DFT results

TiBaTe₃ (C222₁, #20) by r2SCAN+rVV10 → interband contribution to ε2 at 0.5 eV 4.6, interband contribution to ε2 at 0.75 eV 4.7, interband contribution to ε2 at 1 eV 8.1, interband contribution to ε2 at 1.25 eV 12, interband contribution to ε2 at 1.5 eV 13, interband contribution to ε2 at 2 eV 9.0
Hg₂NaI₅ (P1, #1) by r2SCAN+rVV10 → hull distance 46 meV atom⁻¹, cohesive energy Ec 1.81 eV per atom, density ρ 5.55 g cm⁻³, spin-orbit-corrected formation energy per atom -0.568 eV per atom
Y₂MoO₁₂Se₃ (P1̄, #2) by DFT-r2SCAN → elastic modulus c11 160 GPa, elastic modulus c12 55.8 GPa, elastic modulus c13 40.3 GPa, elastic modulus c22 178 GPa, elastic modulus c23 32.7 GPa, elastic modulus c33 155 GPa
AlZn₂Ag (R3̄m, #166) by DFT-r2SCAN → mean Bader atomic volume of silver 17.2 Å3, mean Bader atomic volume of zinc 15.8 Å3, mean Bader atomic volume of aluminum 13.3 Å3
Pd₃ScCa₂ (P4/mmm, #123) by DFT-r2SCAN → worst-axis resistivity scaling figure of merit ρ0 × λ 14.1 ×10⁻¹⁶ Ω m²
BiGa₄As₃ (Amm2, #38) by r2SCAN+rVV10 → perceptual lightness L* 70, a* (CIELAB colour) 1, b* (CIELAB color) 1, chroma in the CIE L*a*b* colour space 1
ScY₂Ca₃Te₆ (C2/m, #12) by r2SCAN+rVV10 → C_abs/V of a small sphere in water (400–700 nm) 7.3 μm²/μm³, C_abs/V of a small sphere in water (700–1350 nm) 22 μm²/μm³
PdCuAl3 (Cmc21) by DFT-r2SCAN → interband contribution to ε2 at 3 eV 18, interband contribution to ε2 at 5 eV 6.8